DFT results

wurtzite AlSb (11-20), 13.1 Å film by PBEsol → γ_surf 0.57 J/m²
TiSiN2O (010) (Cc, monoclinic), 11.6 Å film by TPSS (remark: doubtful: it includes the strain energy of another functional's geometry) → γ_surf 1.54 J/m²
ordered CdS0.5Se0.5 (11-20) (P3m1, trigonal), 8.4 Å film by PET-OMat-S (machine-learned potential) → γ_surf 0.25 J/m²
D019 Ti3In (0001) (P63/mmc, hexagonal), 7.1 Å film by revPBE (remark: doubtful: it includes the strain energy of another functional's geometry) → γ_surf 1.71 J/m²
Ge6SiC (11-20) (P3m1, trigonal), 7.6 Å film by PET-OMAD-S (machine-learned potential) → γ_surf 0.84 J/m²
InBP2 (11-20) (R3m, rhombohedral), 7.2 Å film by r2SCAN+rVV10 (remark: doubtful: it includes the strain energy of another functional's geometry) → γ_surf 0.33 J/m²
beta-Sn (I41/amd), (110) surface, 6.2 Å film by PBEsol → γ_surf 0.74 J/m²; vs experiment: Sn (I41/amd): mean surface energy = 0.673 J/m² (at melting point, in vacuum, zero creep)
MoIr (11-20) (P-6m2, hexagonal), 9.6 Å film by PW91 (remark: doubtful: it includes the strain energy of another functional's geometry) → γ_surf 3.15 J/m²
HfTa2O6 (P-3m1), (10-10) surface, 12.6 Å film by SevenNet-0 (machine-learned potential) → γ_surf 0.31 J/m²
MgZn4S4Se (11-20) (R3m, rhombohedral), 7.8 Å film by PBEsol+D3 (remark: doubtful: it includes the strain energy of another functional's geometry) → γ_surf 0.70 J/m²
Hf2Zr2N3 (11-20) (R3m, rhombohedral), 4.8 Å film by PBE → γ_surf 2.24 J/m²
Ru2Al3 (001) (I4/mmm, tetragonal), 14.3 Å film by PET-MAD-S 1.6 (machine-learned potential) → γ_surf 1.46 J/m²
ordered Ta0.5Nb0.5P (100) (Imm2, orthorhombic), 10.0 Å film by PET-MAD-S 1.6 (machine-learned potential) → γ_surf 2.74 J/m²
B1 CdSe (110), 4.0 Å film by PBE (remark: doubtful: it includes the strain energy of another functional's geometry) → γ_surf 0.26 J/m²
Ag (Fm-3m), (001) surface, 8.2 Å film by PBEsol → γ_surf 1.11 J/m²; vs experiment: Ag (Fm-3m): mean surface energy = 1.14 J/m²
fcc Cu (110), 8.9 Å film by r²SCAN (remark: doubtful: it includes the strain energy of another functional's geometry) → γ_surf 1.79 J/m²; vs experiment: Cu (fcc, Fm-3m): mean surface energy = 1.75 J/m²
PtSb2 (11-20) (P-3m1, trigonal), 5.9 Å film by PBEsol → γ_surf 1.00 J/m²
ordered Sr0.5Ca0.5H2 (100) (Pmn21, orthorhombic), 9.3 Å film by PBEsol (remark: doubtful: it includes the strain energy of another functional's geometry) → γ_surf 0.66 J/m²
GaAlN2 (P3m1), (11-20) surface, 9.4 Å film by PBEsol (remark: doubtful: it includes the strain energy of another functional's geometry) → γ_surf 2.16 J/m²
monoclinic HfO2 (010), 5.2 Å film by PBE (remark: doubtful: it includes the strain energy of another functional's geometry) → γ_surf 2.56 J/m²
marcasite-type RuP2 (010), 11.7 Å film by PBEsol → γ_surf 1.88 J/m²
Y2AlSnSi2 (C2/m), (010) surface, 8.3 Å film by WC (remark: doubtful: it includes the strain energy of another functional's geometry) → γ_surf 1.03 J/m²
coloradoite (HgTe), (110) surface plane, 6.9 Å film by PW91 (remark: doubtful: it includes the strain energy of another functional's geometry) → γ_surf 0.13 J/m²
Fe (111) (Fm-3m, cubic), 11.8 Å film by EAM (force field) → γ_surf 2.16 J/m²; vs experiment: Fe (Im-3m): mean surface energy = 2 J/m²
TiMoN2 (10-10) (P-3m1, trigonal), 4.9 Å film by PBEsol → γ_surf 2.13 J/m²
ordered Ga0.25Al0.75N (11-20) (P3m1, trigonal), 4.7 Å film by PBE → γ_surf 2.14 J/m²
CuAuSn (001) (I4/mmm, tetragonal), 6.5 Å film by LDA (remark: doubtful: it includes the strain energy of another functional's geometry) → γ_surf 0.83 J/m²
HfSnO4 (010) (Cmmm, orthorhombic), 13.8 Å film by r2SCAN+rVV10 → γ_surf 1.54 J/m²
MgHg2S3 (11-20) (P3m1, trigonal), 4.1 Å film by PET-OMat-S (machine-learned potential) → γ_surf 0.22 J/m²
ZrVSi (100) (P4/nmm, tetragonal), 5.5 Å film by PET-MAD-S 1.6 (machine-learned potential) → γ_surf 2.55 J/m²
CoRhAl2 (110) (P4/mmm, tetragonal), 4.2 Å film by r2SCAN+rVV10 (remark: doubtful: it includes the strain energy of another functional's geometry) → γ_surf 2.41 J/m²
ZrVSi2 (100) (Pmn21, orthorhombic), 3.7 Å film by PBE (remark: doubtful: it includes the strain energy of another functional's geometry) → γ_surf 1.81 J/m²